DFT results

* orthorhombic Mo1 Si4 V2 W1 (space group Pmm2, No. 25): AM05 E_f -0.33 eV atom⁻¹
* trigonal As1 Ca1 Mg2 Sb1 (space group P3m1, No. 156): vdW-DF E_f -0.90 eV atom⁻¹